Calculated properties

DFT (r2SCAN) predicts that Lu2ZrO5 (Cmcm) has a magnetic moment of 0.0 μB per atom. r²SCAN+rVV10 gives wurtzite magnesium monosulfide a magnetic moment of 0.0 μB per atom.